At the HSE06 hybrid DFT level, the Nᵢ defect in ordered Hf₀.₅Zr₀.₅O₂ (Pc, #7) (polar orthorhombic phase, Hf and Zr in alternate (001) planes, charge +2, spin 1/2, about C1 symmetry, nucleus: N with 2 O at 1.31 to 1.37 Å, 1 Zr at 2.16 Å and 1 Hf at 2.37 Å, part of the defect and with the most spin) shows a ¹⁴N isotropic hyperfine coupling constant of 38.0 MHz, a ¹⁴N anisotropic hyperfine constant b (A∥ = a + 2b) of 36.6 MHz, a ¹⁴N NQCC of 4.84 MHz, an electric field gradient asymmetry parameter of 0.25, a N↑ − N↓ in the atom's Voronoi cell of 0.583 electrons and a site-projected net spin of s character (PAW sphere) of 0.020 electrons. According to optB86b-vdW, an anti-aligned PtS₂ bilayer in the AbC AcB registry (biaxial strain ε = -2%, site order: bottom to top, uppercase = anion) (remark: not checked against measurements; sensitive to the choice of valence shells) has an interlayer gap Δz between the interfacial atomic planes of 2.871 angstrom. At the ωB97M-V//ωB97X-D3(BJ) level, the gas-phase ligand exchange Ru(C2H5)Cp(CO)2 + AlH3 → RuH(C2H5)(CO)2 + AlH2Cp (remark: not checked against measurements) shows a 298 K enthalpy of the transition structure for elementary step 1 of 2 on the singlet PES relative to infinitely separated reactants of 45.9 kJ mol⁻¹. At the r2SCAN meta-GGA level, Ge replacing In, plus added H, near the interface of an amorphous HfO₂ layer on amorphous In₂O₃ (at a depth of 3.1 Å in amorphous In₂O₃ from interface 1) (remark: one site in one model; this method missed its lab check) shows an O-H bond length, charge state +4 of 0.978 angstrom, a ν̃_harm(O-H), charge state +4 of 3510 cm⁻¹, an anharmonically corrected O-H stretching frequency, q = +4 of 3278 cm⁻¹, a harmonic ω(O-D) at charge state +4 of 2556 cm⁻¹ and an anharmonic O-D stretching frequency, charge state +4 of 2433 cm⁻¹. At the r2SCAN meta-GGA level, an O atom (bonded to 4 In; 2.80 Å from the defect) at an O vacancy holding two H (charge +2; as one H on metal and a hydroxyl; the missing O was bonded to 1 In and 2 Ga; nearest metals Ga at 1.8 Å, Ga at 1.9 Å, In at 2.4 Å, Ga at 3.4 Å and In at 3.8 Å) in a-InGaO (In:Ga = 1:1) (remark: such values missed their lab check; a learned potential made the glass) shows a nuclear quadrupole coupling constant C_Q of ¹⁷O of 2.06 MHz and a quadrupolar asymmetry parameter η_Q of 0.72. According to rev-vdW-DF2, the Hf_W-V_Se defect pair in a free-standing 2H-WSe₂ monolayer (remark: such values missed their lab check) has a (1-/2-) level relative to the valence band maximum of 1.36 eV, a (1-/2-) level's depth below the conduction band minimum of 0.24 eV and a (-1/-2) transition level referenced to vacuum of -3.96 eV. At the detailed balance with unit sticking on rev-vdW-DF2 level, adsorbed CuI on Cu(111) (remark: this method missed its lab check on binding energies) shows a desorption rate constant at 200 °C, log10(k/s⁻¹) of -11.3, a desorption rate constant at 300 °C, log10(k/s⁻¹) of -6.6 and a desorption rate constant at 400 °C, log10(k/s⁻¹) of -3.3. According to harmonic transition-state theory on rev-vdW-DF2, dissociation of adsorbed SiI₂CH₃ into SiICH₃* and I* on Si-terminated TaSi₂(101̄2) (remark: this method missed its lab check on barriers) has a log10(k_1/s⁻¹), forward step, T = 200 °C of 11.6, a log10(k_1/s⁻¹), forward step, T = 300 °C of 11.8 and a log10(k_1/s⁻¹), forward step, T = 400 °C of 12.0. According to r2SCAN+rVV10//rev-vdW-DF2, the reaction CH3N(C)CH2CH2N(C)CH3* → CH3N(C)CH2CH2N(C)CH2* + H* on Al/Co-terminated CoAl(110) (remark: not checked against measurements; the slab's lower magnetic state isn't used) has a ΔE of reaction with adsorbates at infinite separation of 0.30 eV. According to harmonic transition-state theory on r2SCAN+rVV10//rev-vdW-DF2, Al(C₂H₅)₃* + ScI₃* -> Al(C₂H₅)₃I* + ScI₂* on Al/Sc-terminated Al₃Sc (111) (remark: the same calculation in rev-vdW-DF2 missed its lab check on barriers) has a log10 k_fwd (s⁻¹ per site, unit coverages) at 200 °C of -2.2, a log10 k_fwd (s⁻¹ per site, unit coverages) at 300 °C of 0.5, a log10 k_fwd (s⁻¹ per site, unit coverages) at 400 °C of 2.3 and a log10 k_b (s⁻¹ per site, unit coverages) at 300 °C of 9.5. According to r2SCAN meta-GGA, a Ga atom (bonded to 4 O; 3.27 Å from the defect) at an O vacancy (charge +2; the missing O was bonded to 1 In, 1 Ga and 2 Zn; nearest metals In at 2.4 Å, Zn at 2.5 Å, Zn at 2.8 Å, Ga at 3.0 Å and Ga at 3.3 Å) in a-InGaZnO (In:Ga:Zn = 1:3:2) (remark: not checked against measurements; a learned potential made the glass; without the cell's charged background, about 0.2 eV higher per unit of positive charge; with the core hole its sign may differ) has an initial-state Ga 1s core-level binding energy shift relative to the Ga average in the defect-free film of 0.12 eV and a defect-induced initial-state shift in the Ga 1s binding energy of the same atom of 0.16 eV. According to r2SCAN ΔSCF on r2SCAN+rVV10 geometries, a surface O atom (bonded to 2 Hf, and to B of the adsorbate; 1.6 Å below the adsorbate-free surface's top heavy atom) beside intact adsorbed BCl3 on OH-terminated amorphous HfO₂ (6.7 OH nm⁻²) (adsorbed at an areal density of 0.84/nm²) (remark: its lab check passed, but had no case like this; one small patch, and a learned potential made the glass; a bond of the surface opens) has an O 1s BE (vs. E_vac of the adsorbate-free surface, one-point calibration to experiment) of 535.80 eV, a XPS chemical shift of O 1s from the substrate component of 1.45 eV, an initial-state term of ΔE_B(O 1s) relative to the substrate line of 0.79 eV and a final-state term of ΔE_B(O 1s) relative to the substrate peak of 0.66 eV.